| Formula | Space group | System | experiment | Functional | Remark | Result |
|---|---|---|---|---|---|---|
| orthorhombic Be3HgTe2S2 | Cmm2 | - | - | HSE06 | - | formation energy from the elements -0.53 eV atom⁻¹ |
| trigonal LaNiO6I | P312 | - | - | LDA | - | CBM effective mass 1.72 m₀ |
| monoclinic Ta2TiPt2Se10 | Cm | freestanding sheet, 1 layer | - | HSE06+D3(BJ) | - | electronic density of states near the Fermi level (within about 0.2 eV) 0.177 states/eV per atom |
| delafossite AgInO2 | R-3m | Au substituting for In, 1 in 7 | - | PBEsol | - | calculated E_gap (HOMO-LUMO) 0.000 eV |
| orthorhombic Sc2Se2Te | Immm | - | - | HSE06 | - | a-axis lattice constant 3.970 Å; unit-cell edge length b 5.366 Å; length of lattice vector c 12.66 Å; mass per unit volume 4.622 g/cc; mean NN distance 2.733 Å; shortest interatomic distance 2.690 Å |
| RhGaSb | F-43m | neutral Rh-on-Sb antisite, 24-atom cell | - | r2SCAN | - | average outward displacement of the defect's nearest neighbors -0.050 Å; max. displacement of host atoms 0.116 Å |
| scheelite HfGeO4 | - | substitutional rhenium on the hafnium site (ReHf), 1 in 10 | - | vdW-DF | doubtful | calculated width of the largest electronic gap close to EF 2.260 eV |
| BaCu2P4 | Fddd | (010) surface, 5.0 Å film | - | HSE06 | - | calculated band gap Eg 0.49 eV |
| α-Cr | - | (311) surface plane, 5.5 Å film | Cr (bcc, Im-3m): mean surface energy = 2.2 J/m² | HSE06 | doubtful: it includes the strain energy of another functional's geometry | γ_surf 4.10 J m⁻² |
| monoclinic Ba2Sr3Ca4 | C2/m | (001) surface plane, 8.6 Å film | - | HISS+SOC | - | calculated band gap Eg 0.00 eV |
| monoclinic LaY5P2As4 | C2/m | - | - | r2SCAN | - | average volume per atom 24.9 Å^3/atom |
| tetragonal V8Pt | I4/mmm | - | - | MEAM (force field) | - | average volume per atom 14.0 Å^3/atom |
| BaMgSi | Pnma | - | - | HSE06 | - | calculated width of the largest electronic gap close to EF 0.419 eV; calculated E_gap (HOMO-LUMO) 0.419 eV |
| monoclinic VPt2SSe5 | Cm | freestanding sheet, 1 layer | - | r2SCAN | doubtful: it includes the strain energy of another functional's geometry | formation energy from the elements -0.54 eV atom⁻¹ |
| Na3NbS2Se2 | Fmm2 | neutral Nb vacancy, 32-atom cell | - | r²SCAN+rVV10 | - | total spin magnetic moment of the cell 1 μ_B; maximum local spin moment 0.394 μ_B |
| rhombohedral Ba6Mo3WO18 | R3 | - | - | r2SCAN | - | calculated band gap Eg 3.18 eV |
| GdNbO4 | C2/c | Ru substituting for Nb, 1 in 4 | - | HSE06 | - | maximum local spin moment 6.944 μ_B |
| Hf2MoTi2S5Se5 | Cm | - | - | HSE06 | - | magnetic moment 0.13 Bohr magnetons per atom |
| monoclinic La4SbP2Se | P2/m | neutral phosphorus interstitial (P_{i}), 32-atom cell | - | r2SCAN | - | max. displacement of host atoms 0.260 Å |
| Y4PSe2S | P2/m | As substituting for P, 1 in 4 | - | PET-MAD-S 1.6 (machine-learned potential) | - | energy of substitution 0.28 eV |
| orthorhombic Pt5Ga3 | Pbam | - | - | r²SCAN+rVV10 | doubtful: it includes the strain energy of another functional's geometry | formation energy from the elements -0.60 eV atom⁻¹ |
| cubic NbWMo2 | Fm-3m | neutral niobium monovacancy (VNb), 32-atom cell, from the pure elements | - | BEEF-vdW | doubtful: it includes the strain energy of another functional's geometry | formation energy E_f 4.11 eV |
| tetragonal MoCuAl4 | I4/mmm | substitutional cadmium on the aluminum site (CdAl), 1 in 16 | - | r2SCAN | - | a-axis lattice constant 6.211 Å; length of lattice vector c 5.534 Å; mean dopant-site bond length (CN = 10) 2.884 Å; relative change in mean atomic volume 1.562 % |
| Y2Pt2Bi | P4/mbm | (100) surface, 3.9 Å film | - | BEEF-vdW | - | E_vac − EF 4.45 eV |
| cubic PtBiS | P213 | - | - | HSE06 | - | calculated band gap Eg 0.00 eV |
| rhombohedral Na2YTlBr6 | R3 | substitutional cobalt on the thallium site (CoTl), 1 in 4 | - | HSE06 | - | a-axis lattice constant 7.427 Å; length of lattice vector c 21.18 Å; relative change in mean atomic volume -1.886 % |
| monoclinic La2Ru2Zn | C2/m | neutral zinc interstitial (Zn_{i}), 30-atom cell, from the pure elements | - | r2SCAN | - | formation energy E_f 1.33 eV |
| trigonal IrRhCoCu | P3m1 | (11-20) surface plane, 4.0 Å film | - | HSE06 | - | magnetic moment 0.80 Bohr magnetons per atom |
| PdAu12Ag3 | P4/mmm | neutral Au vacancy (site 5 of 5), 32-atom cell | - | r2SCAN | - | electronic density of states near the Fermi level (within about 0.4 eV) 0.291 states/eV per atom |
| monoclinic Ba4GeBr4 | C2/m | neutral germanium on the bromine site (GeBr) (5-fold site), 27-atom cell, from the pure elements | - | r2SCAN | - | formation energy E_f 4.64 eV |
| cubic Y2CoZn | Fm-3m | (110) surface plane, 9.6 Å film | - | PBEsol | - | E_vac − EF 3.23 eV |
| Y3Co2Sn3 | C2/m | (010) surface, 4.3 Å film | - | HSE12s | - | calculated band gap Eg 0.00 eV |